Computed values

Within HSE06 hybrid DFT, chalcostibite CuSbS2 (-0.8% uniaxial strain along [010]) is found to have a longest Cu–X distance (X = first-shell neighbor) of 2.333 Å and an average transverse strain of 0.229 %.
ordered K0.5Li0.5CuBr2 in I222 (+0.5% uniaxial strain along [010]) was studied in HSE06 hybrid DFT, where its longest Cu–X distance (X = first-shell neighbor) equals 2.674 Å.
Within r2SCAN meta-GGA, CuNiRhHf in Pmmm (+0.8% biaxial strain in the (001) plane) is found to have a longest Cu–X distance (X = first-shell neighbor) of 2.771 Å and an out-of-plane strain ε_⊥ for the (001) orientation of -0.817 %.